1. Fe4Pd5Pt4 in I4/m: r²SCAN site moments (Fe) 3.48 μB, site moments (Pt) 0.40 μB
2. CsRb2PuI8 in P2/m: HSE calculated band gap 0.0 eV
3. Nb4 Si3 Ta1 in I4/mcm, tetragonal: r²SCAN colour CIELAB (L*) 78, colour CIELAB (a*) 0.00, colour CIELAB (b*) 2, colour CIELAB (C*) 2
4. In4Sn in C2/m: r²SCAN mean Bader basin volume (In) 26.2 Å³, mean Bader basin volume (Sn) 27.8 Å³
5. Ca3MnO4 in Cmmm: r2SCAN+U energy above hull 23 meV/atom, density 3.81 g/cm³
6. Ni2 Ti1 Zr2 in Immm, orthorhombic: r²SCAN wavelength (dip in reflectance) 490 nm, reflectance (dip in reflectance) 50 %
7. Au1 K1 O2 Rb2 in Pnnm, orthorhombic: r2SCAN+rVV10 field gradient Vzz (Rb) 7.89 ×10²¹ V/m², field gradient's asymmetry (Rb) 0.91, quadrupole coupling size (Rb) 25.5 MHz, highest NQR line (Rb) 14.4 MHz, field gradient Vzz (K) 6.78 ×10²¹ V/m², field gradient's asymmetry (K) 0.36
8. Al2 Ga2 Mg1 in C2/c, monoclinic: r²SCAN states at the Fermi level 0.35 per eV per atom
9. Hf1 Pd6 Pt1 in P4/mmm, tetragonal: r²SCAN interband ε2 (3 eV) 17, interband ε2 (5 eV) 7.2
10. Cu14 Si1 Zn1 in Amm2, orthorhombic: r²SCAN electrons per atom (filled shells, Cu 3d) 9.8, band centre from the Fermi level (filled shells, Cu 3d) -3.16 eV, electrons per atom (filled shells, Zn 3d) 10, band centre from the Fermi level (filled shells, Zn 3d) -8.05 eV, electrons per atom (filled shells, Si 3p) 3.5, band centre from the Fermi level (filled shells, Si 3p) -4.68 eV
11. Ca2Rh2Bi in C2/c: r²SCAN states at the Fermi level 0.31 per eV per atom
12. Br1 Hg2 I1 Se1 in C2/m, monoclinic: r2SCAN+rVV10 mean Bader basin volume (Hg) 26.3 Å³, mean Bader basin volume (Se) 29.9 Å³, mean Bader basin volume (I) 45.1 Å³, mean Bader basin volume (Br) 35.3 Å³